Simulation summary

## trigonal Ir₃Mg₂Sb in P-3m1, no. 164
PBEsol results
ρ(300 K): 23.0 μΩ cm

## tetragonal SiTi₃Zn₂ in P4/mmm, no. 123, constrained to the Ti₃Zn₂Ga lattice
PBEsol results
ρ(300 K): 32.5 μΩ cm

## orthorhombic AuPd₂ in Immm, no. 71
r2SCAN results
ρ(300 K): 8.1 μΩ cm

## trigonal C₆VZr₅ in P-3m1, no. 164, constrained to the Ta₅VC₆ lattice
PBEsol results
ρ(300 K): 36.3 μΩ cm

## cubic NiSiTa in F-43m, no. 216
r2SCAN results
remark: doubtful
ρ(300 K): 72.3 μΩ cm

## tetragonal Ir₃PtSc₄ in I4/mmm, no. 139
PBEsol results
ρ(300 K): 7.1 μΩ cm

## trigonal AgCu₃Ga₂ in P3m1, no. 156
r2SCAN results
ρ(300 K): 8.2 μΩ cm

## hexagonal AuCu₆Si in P-6m2, no. 187
PBEsol results
ρ(300 K): 9.2 μΩ cm

## orthorhombic Ca₂Pd₂Sn in Immm, no. 71
r2SCAN results
ρ(300 K): 16.4 μΩ cm

## orthorhombic PdPt in Pmmn, no. 59
PBEsol results
ρ(300 K): 9.7 μΩ cm

## tetragonal AsLaORh in P4/nmm, no. 129
r2SCAN results
ρ(300 K): 83.2 μΩ cm

## tetragonal CuSn₃Sr in I4mm, no. 107
PBEsol results
ρ(300 K): 20.0 μΩ cm

## hexagonal ordered ScTe₀.₅S₀.₅ in P6₃/mmc, no. 194
r2SCAN results
remark: doubtful
ρ(300 K): 37.5 μΩ cm

## tetragonal HfInScZn in P4mm, no. 99
r2SCAN results
ρ(300 K): 52.3 μΩ cm

## tetragonal ordered W₀.₅Mo₀.₅Ru in P4/mmm, no. 123
PBEsol results
ρ(300 K): 13.5 μΩ cm

## orthorhombic AgMoTaW in Pmmm, no. 47
r2SCAN results
ρ(300 K): 30.1 μΩ cm

## orthorhombic CHf₄N₃ in Cmmm, no. 65
r2SCAN results
ρ(300 K): 14.2 μΩ cm

## LaCu2Al in P63/mmc
r2SCAN results
ρ(300 K): 46.0 μΩ cm

## tetragonal CHf₃N₃Zr in I4mm, no. 107, constrained to the Hf₃TiCN₃ lattice
r2SCAN results
ρ(300 K): 12.0 μΩ cm

## orthorhombic Al₂BaMgSi in Imm2, no. 44
r2SCAN results
ρ(300 K): 52.8 μΩ cm

## tetragonal GeMo₂ in I4/mmm, no. 139
r2SCAN results
ρ(300 K): 42.7 μΩ cm

## orthorhombic CNNbTi in Pmma, no. 51
r2SCAN results
ρ(300 K): 33.4 μΩ cm

## trigonal Lu₂N₃Zr in P-3m1, no. 164, constrained to the Y₂ZrN₃ lattice
r2SCAN results
ρ(300 K): 29.7 μΩ cm

## hexagonal Al₅CuTi₄ in P-6m2, no. 187
PBEsol results
ρ(300 K): 46.9 μΩ cm

## rhombohedral Al₄Ni in R-3m, no. 166
r2SCAN results
ρ(300 K): 5.6 μΩ cm

## orthorhombic MoSi₂Ti in Pmm2, no. 25
PBEsol results
ρ(300 K): 17.0 μΩ cm

## MgAu2AgAl2 in P-3m1
r2SCAN results
ρ(300 K): 8.7 μΩ cm

## tetragonal CoPtSi in P4/nmm, no. 129
PBEsol results
ρ(300 K): 23.6 μΩ cm

## orthorhombic GeNiPdSi in Pmn2₁, no. 31
PBEsol results
ρ(300 K): 13.7 μΩ cm

## tetragonal Nb₂Ru in I4/mmm, no. 139
PBEsol results
ρ(300 K): 36.4 μΩ cm

## orthorhombic Si₆TaV₂ in C222, no. 21
r2SCAN results
ρ(300 K): 42.6 μΩ cm

## LaPdGa2Al4 in P4/mmm
PBEsol results
ρ(300 K): 16.7 μΩ cm